Calculated properties

## Y2NiRhB2N2 (space group P-4m2)
DFT-r2SCAN results
450 nm reflectance: 34 %
550 nm reflectance: 34 %
633 nm reflectance: 42 %
650 nm reflectance: 42 %

## Ba2Pt4SnBi3 (space group P-4m2)
r²SCAN+rVV10 results
total DOS at the Fermi energy calculated with SOC: 0.57 per eV per atom

## YScAu2Ga2 (space group P-3m1)
DFT-r2SCAN results
formation energy: -0.9 eV/atom

## Pd6Ag2Au (space group Fmmm)
DFT-r2SCAN results
formation energy: -0.1 eV/atom

## ScTi2Mn9 (space group R-3m)
r²SCAN + SOC results
spin-only saturation magnetization μ₀M_s: 0.43 T

## Mg4RhPd (space group P4/mmm)
DFT-r2SCAN results
plasma frequency: 5.66 eV
root mean square (RMS) electron velocity on the Fermi surface: 8.15 ×10⁵ m/s
ρλ: 13.0 ×10⁻¹⁶ Ω m²
lowest free-carrier plasma energy: 5.41 eV
maximum plasma frequency: 6.12 eV
best-axis ρλ: 12.6 ×10⁻¹⁶ Ω m²

## InBiPo (space group Pnma)
r²SCAN+rVV10 results
formation energy: -0.2 eV/atom

## Cs2MoBr4Cl2 (space group C2/m)
r²SCAN+U+rVV10 shifted to the HSE06 gap results
calculated onset–gap separation (E_onset − E_gap): 0.13 eV
photon energy hν at the 10 per micron onset of direct absorption: 3.88 eV
direct optical absorption coefficient α at λ = 589 nm: 4.8 per μm
theoretical maximum power conversion efficiency of a 0.5 μm thick solar cell from direct absorption: 27.9 %

## Y2Pt5Cu2Zn (space group P4/mbm)
DFT-r2SCAN results
(ρλ)_max (worst transport axis): 25.2 ×10⁻¹⁶ Ω m²

## Mn2VSe6 (space group C2/m)
r²SCAN+rVV10 results
remark: metallic, and in good metals electrons carry most of the heat
Pugh's ratio B/G: 2.38
longitudinal acoustic velocity: 3.20 km s⁻¹
shear sound velocity: 1.66 km s⁻¹
average sound speed v_avg: 1.86 km s⁻¹
ΘD: 199 K
lower limit of lattice thermal conductivity: 0.47 W/m-K

## ZrTaTe4 (space group C2/m)
r²SCAN+rVV10 results
abs(CQ) for Ta: 1255 MHz
highest zero-field quadrupole resonance frequency of the Ta nuclei: 266 MHz

## Ni8SbP2 (space group C2/m)
DFT-r2SCAN results
interband ε2 at 0.5 eV: 58
interband ε2 at 0.75 eV: 46
interband ε2 at 1 eV: 34
interband ε2 at 1.25 eV: 26
interband ε2 at 1.5 eV: 22
interband ε2 at 2 eV: 16